Simulation summary

dissociative attachment process e + ZrH₃ → H + ZrH₂⁻ in the gas phase / r2SCAN-D4//ωB97X-D3(BJ) (remark: not checked against measurements) / minimum energy thermochemically required for the reaction at 0 K 2.34 eV
gas-phase ion-pair formation e⁻ + WF6(NHMe2) → WF5(NHMe2)⁺ + F⁻ + e⁻ / B2GP-PLYP-D3(BJ)//ωB97X-D3(BJ) (remark: not checked against measurements) / minimum energy thermochemically required for the reaction at 0 K 8.31 eV
gas-phase ion-pair formation e⁻ + TaF5(NCMe) → TaF5⁻ + MeCN⁺ + e⁻, NCMe: acetonitrile / PBE0-D3(BJ)//ωB97X-D3(BJ) (remark: not checked against measurements) / minimum energy thermochemically required for the reaction at 0 K 11.62 eV
gas-phase dissociative electron attachment e⁻ + FeCp(SiH3)(CO)2 → Fe(SiH3)(CO)2 + Cp⁻ / B2GP-PLYP-D3(BJ)//ωB97X-D3(BJ) (remark: not checked against measurements; the double hybrid and the other functionals disagree; a ground state's spin is unsure) / minimum energy thermochemically required for the reaction at 0 K 3.39 eV